Mo₄CrAlN₂ (space group P6̄m2, no. 187); r2SCAN-L; theoretical VBM–CBM gap 0.00 eV
NpOSe (space group P4/nmm, no. 129), ε_[100] = +2.4%, uniaxial; PBEsol+SOC; highest spin moment of any atom 2.806 μ_B; maximum on-site orbital magnetic moment (absolute value) 2.417 μ_B
alpha-Ti (space group P6₃/mmc, no. 194), sheared by +4.5% between the [0001] and [112̄0] axes; r²SCAN; average electron speed at the Fermi level 2.967 10⁵ m/s; total energy per atom referenced to zero strain 5.757 meV atom⁻¹; σ_shear 2.287 GPa
Zn6STe5 (space group P3m1); HSE; lattice parameter along the a axis 4.259 Å; lattice parameter c 20.95 Å; volumetric mass density 5.359 g/cm^3; ⟨dNN⟩ 2.577 Å; shortest Zn–X distance (X in the first shell) 2.349 Å; maximum first-shell bond length around zinc 2.664 Å